Calculated properties

PET-OMat-S (machine-learned potential) gives AuPdSn₆ (space group R3̄) an incompressibility of 57 GPa.
MACE-MPA-0 (machine-learned potential) gives CdMg₄S₆Zn (space group P2/m) a volume of 18 Å³/atom.
DFT (r2SCAN) gives CuIr₄Ni₃ (space group Pmm2) a volume of 13 Å³/atom.
DFT-PBEsol gives CoPt₄ (space group I4/mmm) (spins antiparallel between neighbouring (110) planes) a volume of 14 Å³/atom.
GAM gives In₂SSn (space group I4̄2d) a ΔE_f of -0.1 eV per atom.
MACE-MPA-0 (machine-learned potential) gives GeTi₅ (space group P6̄2m) a ΔE_f of -0.2 eV per atom.
PET-OMat-S (machine-learned potential) gives Cu₄In₃Sn₃ (space group P3m1) an incompressibility of 65 GPa.
PBEsol+DMFT gives MnPSr (space group P4/nmm) a largest persistent d-electron local moment in the paramagnet of 1.612 μB, a largest unscreened (instantaneous) d-shell local moment of 2.419 μB and a quasiparticle mass renormalisation of 3.192.
DFT (r2SCAN) predicts that Ba₂BiInO₆ (space group P4/mmm) (P4/mmm configuration, 33% heteroatomic pairs) has a volume of 15 Å³/atom.
DFT-PBEsol predicts that GeO₈SnZn₄ (space group C2/m) has a calculated smallest direct gap of 1.032 eV.
hybrid DFT (HSE06) gives AsB₈P₆Sb (space group Amm2) (-3.6% uniaxial deformation along [001]) an a-axis lattice constant of 6.609 Å, a b-axis length of 6.608 Å, a cell parameter along the c axis of 8.929 Å, a D_calc of 3.994 g cm⁻³, a mean nearest-neighbor separation of 1.959 Å and a shortest Sb–neighbor distance in the first coordination shell of 2.168 Å.
BEEF-vdW gives Ni₂PdRhSi₂ (space group P4mm) an average DOS within approximately ±0.2 eV of the Fermi level of 0.349 states/eV per atom.
r2SCAN+D3(BJ) gives InScSeTe₂ (space group R3̄m) a D_calc of 5.758 g cm⁻³, a mean nearest-neighbor separation of 2.851 Å, an a-axis lattice constant of 4.063 Å, a cell parameter along the c axis of 59.79 Å and a ⟨d⟩ from the In site to its 6 NNs of 2.899 Å.
r2SCAN+rVV10 gives S₇Sn₄Te (space group P3m1) (+1.5% (0001) biaxial strain) (remark: doubtful) a harmonic average of the effective mass of holes over crystal directions of 0.542 m_0.
PET-MAD-S 1.6 (machine-learned potential) predicts that PbSn₂Te₄Zn (space group P4mm) has a ΔE_f of -0.3 eV per atom.
DFT (r2SCAN) gives Sn3VN (space group C2/m) (remark: doubtful: the cells may differ in a second way, such as a distortion that only some of them made, so their differences needn't come from the stated change) an average distance from the Sn site to the atoms in its nearest-neighbour shell of 2.697 Å.